{"formula": "TiSn2O4 (titanium tin oxide)", "sg": "P4_2/mbc", "case": "Sn_i defect", "xc": "r2SCAN with HSE06 band edges", "remark": "further charges may be stable", "300 K emission peak width (FWHM) for capture of a CBM electron by the +4 charge state [eV]": 0.42}
{"formula": "4H-silicon carbide", "case": "Sr_C defect, site 2a at 0 0 0.19", "xc": "r2SCAN with HSE06 band edges", "remark": "further charges may be stable", "300 K emission peak width (FWHM) for capture of a VBM hole by the +2 charge state [eV]": 0.38}
{"formula": "CaFe2O4-type strontium yttrium oxide", "case": "V_O defect, site 4c at 0.49 0.25 0.28", "xc": "DD-RSH-CAM", "remark": "further charges may be stable", "300 K emission peak width (FWHM) for capture of a VBM hole by the +1 charge state [eV]": 0.64}
{"formula": "2H-WS2", "sg": "P63/mmc", "case": "Ru on W's site", "xc": "r2SCAN+rVV10 with HSE06 band edges", "300 K emission peak width (FWHM) for capture of a CBM electron by the +1 charge state [eV]": 0.22}